DFT results

## NbIr3Ga2 [P4/mmm], at 5 GPa
r²SCAN+SOC results
atomic volume: 14.2 Å3/atom

## AlErH6 [R-3m, no. 166]
HSEsol results
calculated E_g: 2.79 eV

## MnPtNi2 [Pmmm, no. 47]
MACE-MPA-0 (machine-learned potential) results
compression modulus: 181 GPa

## C4H3OsO4P [Cc, no. 9]
r²SCAN+rVV10 results
atomic volume: 14.0 Å3/atom